{"compound": "Ir3 Mg2 Zn3(010) surface", "space_group": "Amm2", "system": "thickness t = 11.8 Å", "method": "DFT-r2SCAN", "surface formation energy [J/m2]": 1.5}
{"compound": "Pb5 Sn3 Te8", "space_group": "Cmmm", "system": "neutral vacant Te site (site 1 of 5), 32-site supercell, all Δμ = 0 relative to the elemental phases", "method": "optB86b-vdW", "remark": "doubtful: it includes the strain energy of another functional's geometry", "defect formation enthalpy ΔH_f [eV]": 2.2}
{"compound": "Cd4 S4 Se1 Sn1", "space_group": "R3m", "system": "neutral antisite Cd on the S sublattice (site 1 of 4), 30-site supercell", "method": "r²SCAN+SOC", "density of states N(E) averaged over approximately E_F ± 0.4 eV [states/eV per atom]": 0.202}
{"compound": "Pt2 Ru1 Sc3(110) surface", "space_group": "P4/mmm", "system": "thickness t = 9.3 Å", "method": "DFT-PBEsol", "electron work function [eV]": 4.0}
{"compound": "As6 Co1 Pd1(110) surface", "space_group": "C2/m", "system": "thickness t = 8.9 Å", "method": "DFT (LDA)", "electron work function [eV]": 5.0}
{"compound": "Hg1 Si1 Te4 Tl2", "space_group": "I4̄2m", "system": "neutral vacant Hg site, 32-site supercell", "method": "r²SCAN+rVV10", "remark": "doubtful: the moment doesn't fit the electron count, so bands are partly filled on this k-mesh", "total magnetic moment per cell [Bohr magnetons]": 1.132, "max. atomic spin moment m_s [Bohr magnetons]": 0.114}
{"compound": "zinc silicate (Zn₂SiO₄)", "space_group": "I4̄2d", "system": "Se substituting for Zn, 1/12 substitution", "method": "DFT-HSE06", "remark": "doubtful: a label or description may not fit the structure that was computed", "average of the 4 shortest interatomic distances from the doping site [angstrom]": 2.242}
{"compound": "Cu2CoRhAl7", "space_group": "C2", "method": "DFT-r2SCAN", "density of states N(E) averaged over approximately E_F ± 0.4 eV [states/eV per atom]": 0.293, "alloy formation enthalpy from the C2/m parent compounds Cu₂Co₂Al₇ and Cu₂Rh₂Al₇ [meV atom⁻¹]": 5.227}
{"compound": "Ag4 Co1 Fe1 Sc6", "space_group": "Amm2", "method": "DFT-r2SCAN", "average volume per atom [Å3/atom]": 18}
{"compound": "La1 Sc1 Zn4", "space_group": "F4̄3m", "system": "neutral antisite Zn on the Sc sublattice, 24-site supercell", "method": "DFT-PBEsol", "density of states N(E) averaged over approximately E_F ± 0.4 eV [states/eV per atom]": 0.643}
{"compound": "Mo1 O11 Ta2 W1", "space_group": "R3m", "system": "isolated sheet, 1 ML", "method": "TPSS", "remark": "doubtful", "ionization potential [eV]": 8.9}
{"compound": "Cu2 Ge1 S2 Se2 Zn1", "space_group": "Fmm2", "method": "DFT-r2SCAN", "cell length a [angstrom]": 7.619, "cell parameter along the b axis [angstrom]": 7.724, "cell parameter along the c axis [angstrom]": 10.92}